| formula | case | method | remark | energy to move a solute from a substitutional site in bulk CoSi₂ to the CoSi₂ fracture surface (negative if bound) [eV] |
|---|---|---|---|---|
| Si-site Mg at the coincidence heterointerface of CoSi₂(111) (Si termination) with TaN(0001) (WC prototype, Ta termination) | one solute atom per 0.86 nm², matched at 7:12 surface cells, rotated by 10.9°, TaN strained by -2.2% and -2.2% | DFT (r2SCAN) | not checked against measurements; an idealized interface, with no sites tried inside the TaN; the conductor would break within itself first | -1.01 |